crystal  space group  case  measured  functional  remark  result
Sn3Al2Ba3  P2_1/m  Sr substitutional on Ba (9-fold site), 1 in 12  -  GGA-PBEsol  -  lattice parameter a 4.810 angstrom; b 16.18 angstrom; lattice parameter c 6.825 angstrom; avg. dopant–NN distance (9 neighbors) 3.501 angstrom; lattice volume change on a per-atom basis -0.663 %
orthorhombic LaGaO3  Pnma  Al substituting for Ga, 25% Al  -  HSE06 hybrid DFT  -  lattice parameter a 5.455 angstrom; b 7.724 angstrom; lattice parameter c 5.479 angstrom; avg. dopant–NN distance (6 neighbors) 1.918 angstrom; lattice volume change on a per-atom basis -2.144 %
NiSi (nickel monosilicide)  -  film, in (001) orientation,, about 8 Å thick  -  GGA-PBEsol  -  lattice parameter a 3.353 angstrom; b 5.117 angstrom; mean distance to the closest neighbouring atom 2.253 angstrom; thickness between the outermost atoms 6.773 angstrom
Ge3Si5  P-4m2  Sn substitutional on Si (next to 2 Ge and 2 Si), 1 in 20  -  r2SCAN meta-GGA  -  lattice parameter a 3.931 angstrom; lattice parameter c 11.09 angstrom; avg. dopant–NN distance (4 neighbors) 2.555 angstrom; lattice volume change on a per-atom basis 1.865 %
Cu2ZnSiS2Te2  Fmm2  Bi substituting for Te, 1 in 8  -  r2SCAN meta-GGA  -  lattice parameter a 7.735 angstrom; b 8.091 angstrom; lattice parameter c 11.30 angstrom; avg. dopant–NN distance (4 neighbors) 2.616 angstrom; lattice volume change on a per-atom basis 0.356 %
Sn2Au  C2/c  Al substitutional on Sn, 1 in 16  -  r2SCAN meta-GGA  -  lattice parameter a 8.059 angstrom; b 8.085 angstrom; lattice parameter c 5.271 angstrom; avg. dopant–NN distance (8 neighbors) 3.008 angstrom; lattice volume change on a per-atom basis -1.336 %
La2ScPdO6  C2/m  -  -  r2SCAN meta-GGA  -  lattice parameter a 10.04 angstrom; b 5.572 angstrom; lattice parameter c 5.654 angstrom
Cr2As  P4/nmm  -  a = 3.6, c = 6.34 Å (Cu2Sb type), density 7.04 g/cm³  GGA-PBEsol  doubtful  lattice parameter a 3.499 angstrom; lattice parameter c 6.222 angstrom; mass density 7.801 g/cm3; mean distance to the closest neighbouring atom 2.426 angstrom; shortest interatomic distance 2.402 angstrom